First-principles data

| Compound | Space group | System | Theory | Result |
|---|---|---|---|---|
| Zr2Ni3 | Cmcm | spin-orbit: if heavy | r2SCAN meta-GGA | ρ(300 K) for 8 nm × 8 nm wire (r2SCAN, SOC-corrected where applicable) 57.0 μΩ-cm |
| Sr2MgAg2 | C2/c | - | r2SCAN meta-GGA | ρ(300 K) for 8 nm × 8 nm wire (r2SCAN, SOC-corrected where applicable) 47.0 μΩ-cm; Drude relaxation time at room temperature (r2SCAN, with any spin-orbit correction) 15.5 fs; Ziman resistivity ρe-ph at T = 77 K 4.73 μΩ-cm; Drude plasma frequency from r2SCAN, SOC-corrected where applicable 3.72 eV; relative increase in electron-phonon resistivity with temperature at room temperature in r²SCAN (spin-orbit correction included, if any) 0.346 % per K; maximum-to-minimum directional resistivity ratio from r2SCAN with any spin-orbit coupling correction 1.38 |
| NbNiSi | Pnma | - | r2SCAN meta-GGA | ρ(300 K) for 8 nm × 8 nm wire (r2SCAN, SOC-corrected where applicable) 70.5 μΩ-cm; Drude relaxation time at room temperature (r2SCAN, with any spin-orbit correction) 10.0 fs; Ziman resistivity ρe-ph at T = 77 K 9.37 μΩ-cm; Drude plasma frequency from r2SCAN, SOC-corrected where applicable 2.65 eV; relative increase in electron-phonon resistivity with temperature at room temperature in r²SCAN (spin-orbit correction included, if any) 0.376 % per K; maximum-to-minimum directional resistivity ratio from r2SCAN with any spin-orbit coupling correction 1.82 |
| BaCuGa | P2_13 | - | r2SCAN meta-GGA | ρ(300 K) for 8 nm × 8 nm wire (r2SCAN, SOC-corrected where applicable) 149.5 μΩ-cm; Drude relaxation time at room temperature (r2SCAN, with any spin-orbit correction) 24.2 fs; phonon-limited resistivity at 77 K from the Ziman formula (r2SCAN, including any spin-orbit correction) 14.29 μΩ-cm; Drude plasma frequency from r2SCAN, SOC-corrected where applicable 1.69 eV; relative increase in electron-phonon resistivity with temperature at room temperature in r²SCAN (spin-orbit correction included, if any) 0.347 % per K; resistivity anisotropy ρ_max/ρ_min 1.00 |
| Pd8GaGe2 | Immm | - | r2SCAN meta-GGA | ρ(300 K) for 8 nm × 8 nm wire (r2SCAN, SOC-corrected where applicable) 28.1 μΩ-cm; Drude relaxation time at room temperature (r2SCAN, with any spin-orbit correction) 14.0 fs; phonon-limited resistivity at 77 K from the Ziman formula (r2SCAN, including any spin-orbit correction) 3.39 μΩ-cm; Drude plasma frequency from r2SCAN, SOC-corrected where applicable 4.60 eV; relative increase in electron-phonon resistivity with temperature at room temperature in r²SCAN (spin-orbit correction included, if any) 0.346 % per K; maximum-to-minimum directional resistivity ratio from r2SCAN with any spin-orbit coupling correction 1.63 |
| Sc3S4 | I4/mmm | - | r2SCAN meta-GGA | ρ(300 K) for 8 nm × 8 nm wire (r2SCAN, SOC-corrected where applicable) 40.4 μΩ-cm; Drude relaxation time at room temperature (r2SCAN, with any spin-orbit correction) 14.5 fs; phonon-limited resistivity at 77 K from the Ziman formula (r2SCAN, including any spin-orbit correction) 2.23 μΩ-cm; Drude plasma frequency from r2SCAN, SOC-corrected where applicable 3.62 eV; relative increase in electron-phonon resistivity with temperature at room temperature in r²SCAN (spin-orbit correction included, if any) 0.401 % per K; maximum-to-minimum directional resistivity ratio from r2SCAN with any spin-orbit coupling correction 1.26 |
| BaCaAg3 | Cmcm | - | r2SCAN meta-GGA | ρ(300 K) for 8 nm × 8 nm wire (r2SCAN, SOC-corrected where applicable) 25.2 μΩ-cm; Drude relaxation time at room temperature (r2SCAN, with any spin-orbit correction) 16.7 fs; phonon-limited resistivity at 77 K from the Ziman formula (r2SCAN, including any spin-orbit correction) 4.09 μΩ-cm; Drude plasma frequency from r2SCAN, SOC-corrected where applicable 3.96 eV; relative increase in electron-phonon resistivity with temperature at room temperature in r²SCAN (spin-orbit correction included, if any) 0.342 % per K; maximum-to-minimum directional resistivity ratio from r2SCAN with any spin-orbit coupling correction 1.73 |
| Li6Mg | R-3 | - | r2SCAN meta-GGA | ρ(300 K) for 8 nm × 8 nm wire (r2SCAN, SOC-corrected where applicable) 27.2 μΩ-cm; τ_Drude(300 K) 8.6 fs; phonon-limited resistivity at 77 K from the Ziman formula (r2SCAN, including any spin-orbit correction) 2.46 μΩ-cm; unscreened plasma frequency ωp from the r²SCAN functional 6.16 eV; relative increase in electron-phonon resistivity with temperature at room temperature in r²SCAN (spin-orbit correction included, if any) 0.365 % per K; maximum-to-minimum directional resistivity ratio from r2SCAN with any spin-orbit coupling correction 1.11 |